{"compound": "N at the grain boundary of a Σ3 (112)[1-10] symmetric tilt bicrystal of fcc Ir", "system": "1.38 solute atoms/nm²", "method": "r²SCAN", "remark": "this method missed its lab check", "most negative segregation energy among the sites, from the most stable site in bulk Ir (negative = attractive) [eV]": -0.65}